Q: What does HSEsol give for the (010) surface of GdRu2B2 in Fddd (4.4 Å film)?
A: The work function Φ is 4.1 eV.

Q: What does N12 give for the (110) facet of Mo2C (dimolybdenum carbide) in Pnnm, no. 58 (10.4 Å thick)?
A: The work function Φ is 3.6 eV.
As measured, Mo2C (phase not stated) has a work function of 4.74 eV.

Q: What does HSE06 hybrid DFT give for the (110) facet of Ru-Ni-Ga compound RuNi4Ga5 in P4/mmm, no. 123 (8.3 Å thick)?
A: The work function Φ is 4.8 eV.

Task: estimate the r2SCAN meta-GGA result for the (010) facet of V-Cu compound V3Cu in Cmmm, no. 65 (3.9 Å thick).
Answer: work function Φ 4.3 eV

Q: What does HSE06 hybrid DFT give for the (100) facet of HfTi2N (hafnium titanium nitride) in Cmmm, no. 65 (6.8 Å thick)?
A: The work function Φ is 4.3 eV.

Task: estimate the HSE06 hybrid DFT result for the (110) facet of Co-Pt-Ni compound CoPtNi3 in I4mm, no. 107 (5.5 Å thick) (remark: doubtful).
Answer: work function Φ 4.6 eV

Q: What does r2SCAN meta-GGA give for the (10-10) facet of Sc-Zr-Al compound Sc2ZrAl6 in P6/mmm, no. 191 (6.6 Å thick)?
A: The work function Φ is 4.3 eV.

Task: estimate the r2SCAN meta-GGA result for the (100) facet of Fe-Co compound Fe7Co in I4/mmm, no. 139 (9.9 Å thick).
Answer: work function Φ 4.9 eV

Task: estimate the TM result for the (10-11) facet of La-Pd-Sn compound La2Pd6Sn in P-3m1, no. 164 (7.7 Å thick).
Answer: work function Φ 2.9 eV

Task: estimate the HSE06 hybrid DFT result for the point defect P_Sn (6-fold site) in a sheet of Sn2O3 (tin sesquioxide) (1 of 12 replaced) (remark: doubtful: the run may have ended in a false, metastable or unconverged electronic or spin state).
Answer: work function Φ 3.3 eV

Q: What does r2SCAN meta-GGA give for the point defect V_Y[0] (13-fold site) in a sheet of Y2OBr2 (20 atoms per supercell) (remark: doubtful)?
A: The work function Φ is 4.2 eV.

Task: estimate the HSE06 hybrid DFT result for the (010) surface of Ti2Ru in Cmcm (19.8 Å film).
Answer: work function Φ 4.3 eV

Task: estimate the DFT-LDA result for the (110) facet of Mg-In-Ga compound Mg4In3Ga in P4/mmm, no. 123 (9.1 Å thick).
Answer: work function Φ 4.2 eV

Q: What does r2SCAN meta-GGA give for the point defect I_Se (site 3 of 4) in a sheet of PtSSe (1 of 12 replaced) (remark: doubtful)?
A: The work function Φ is 4.7 eV.

Task: estimate the DFT (PBEsol) result for the (11-20) facet of Ba-Pd-Cu-Ga compound BaPdCuGa in R3m, no. 160 (4.4 Å thick).
Answer: work function Φ 3.2 eV

Task: estimate the r2SCAN meta-GGA result for the (001) surface of Sc5Co2 in C2/c (15.8 Å film).
Answer: work function Φ 3.4 eV

Q: What does PBEsol+SOC give for the (100) facet of YCoRuGe2 (yttrium cobalt ruthenium germanide) in I-4m2, no. 119 (4.0 Å thick)?
A: The work function Φ is 4.4 eV.

Q: What does HSE06 hybrid DFT give for the (100) facet of Sr-Rh-Ga compound SrRh2Ga2 in P4/nmm, no. 129 (6.5 Å thick)?
A: The work function Φ is 3.7 eV.

Q: What does r²SCAN+rVV10 give for the (010) facet of WAlO4 (tungsten aluminum oxide) in Cmmm, no. 65 (13.3 Å thick)?
A: The work function Φ is 5.2 eV.

Q: What does r2SCAN meta-GGA give for a slab cut parallel to the (10-10) plane of LiYCu2P2 (lithium yttrium copper phosphide) (approximately 14 Å thick, with Ag on the outermost Cu sites)?
A: The work function Φ is 4.3 eV.

Q: What does TASK give for Al2InNiIr2Ti3(010) in Amm2, no. 38 (6.2 Å thick)?
A: The work function Φ is 4.0 eV.

Task: estimate the vdW-DF2 result for the (0001) facet of IrPt3Sb8 (iridium platinum antimonide) in R-3, no. 148 (7.5 Å thick).
Answer: work function Φ 4.5 eV

Q: What does r2SCAN meta-GGA give for the (001) surface of ScCu2Si in Cmcm (12.6 Å film)?
A: The work function Φ is 4.0 eV.

Q: What does optB88-vdW give for TaTiCN(11-20) in R3m, no. 160 (4.6 Å thick)?
A: The work function Φ is 4.2 eV.